First-principles data

PBE0@PBE gives the (0 0 1) rutile SnO2 surface in P42/mnm (6.4 Å film) an electron affinity of 5.48 eV. As measured, SnO2 (P42/mnm) has an electron affinity of 4.9 eV.

rev-vdW-DF2 gives the (1 1 0) GaSb surface (4.4 Å film) an electron affinity of 4.07 eV. Experiment gives it an electron affinity of 4.06 eV (single crystal, (110) face, photoelectric threshold minus gap).

PBE+D3(BJ) gives a sheet of In5GaTe3Se3 in Cm (1 layer) an electron affinity of 4.10 eV.

PBEsol gives the (0 0 1) orthorhombic antiperovskite Ca3NAs surface (10.0 Å film) an electron affinity of 1.59 eV.

HSE06@PBE gives a sheet of ordered GaTe0.5Se0.5 in R3m (3 layers) (remark: doubtful) an electron affinity of 4.54 eV.

PBEsol predicts that the (11-20) In2AlSb2As surface in P3m1 (4.4 Å film) has an electron affinity of 3.70 eV.

PBE gives the (110) surface of Pb3SnSeTe3 in P4/mmm (12.9 Å film) an electron affinity of 3.69 eV.

rSCAN gives the (0 1 0) HfSiO4 surface in Cmmm (9.8 Å film) an electron affinity of 5.46 eV.

PBE predicts that the (11-20) Ga2AlAs3 surface in P3m1 (8.1 Å film) has an electron affinity of 3.99 eV.

r2SCAN gives a sheet of ordered WS1.5Se0.5 in Cm (3 layers) (remark: doubtful) an electron affinity of 3.58 eV.

r2SCAN gives the (10-11) CaZn2Sb2 surface in P-3m1 (6.9 Å film) an electron affinity of 3.62 eV.

LDA gives a sheet of ordered W0.5Mo0.5O3 in Pmn21 (2 layers) an electron affinity of 7.50 eV.